Calculated properties

* α-AlF3(01-12) + 1 AlF3, ligand transfer F* + BCl3 → Cl* + BFCl2, which hands Cl to the added Al atom (originally bonded to 5 F; already with 1 Cl in place of as many F), surface unit cell of 1.92 nm²: ωB97M-V//r2SCAN+rVV10 (remark: not checked against measurements) adsorption energy before reaction (negative if bound) -1.11 eV, reaction energy (from the separated reactants to the separated products) -0.10 eV, reaction energy (from the separated reactants to the adsorbed products, before desorption) -0.74 eV, desorption energy of the gaseous product 0.65 eV
* monoclinic HfO2(-111) hydroxylated to 2.3 terminal OH/nm² and 2.3 bridging OH/nm², reaction O-H* + GeI4 → O-GeI3* + HI (first ligand exchange), 1.31 nm² surface cell: r2SCAN+rVV10 (remark: not checked against measurements) adsorption energy before reaction (negative if bound) -1.03 eV, reaction energy (from the separated reactants to the separated products) -0.35 eV, reaction energy (from the separated reactants to the separated products, at the best site found) -0.60 eV, reaction energy (from the separated reactants to the adsorbed products, before desorption) -0.99 eV, desorption energy of the gaseous product 0.64 eV
* bare α-quartz SiO2(0001), dangling bonds closed as Si–O–Si bridges, etch step (*O)3SiF + HCl(g) → (*O)2SiClF + *OH (HCl breaking the Si-O back bond; once the site has reacted with 1 HF), 1.44 nm² supercell: r2SCAN+rVV10 (remark: not checked against measurements) adsorption energy before reaction (negative if bound) -0.24 eV, reaction energy (from the separated reactants to the product) 0.77 eV, reaction energy (from the separated reactants to the product, at the best site found) 0.16 eV
* H-covered InN(0001), reaction InCH3(g) + H* → InH(CH3)* (insertion in a surface bond) at a surface In atom, H on three top atoms in four, 1.30 nm² cell: rev-vdW-DF2//r2SCAN+rVV10 (remark: not checked against measurements) adsorption energy before reaction (negative if bound) -1.99 eV